bixbyite La2O3, W_i center; DFT-HSE06; nearest-neighbour W–O distance, charge state 0 2.33 angstrom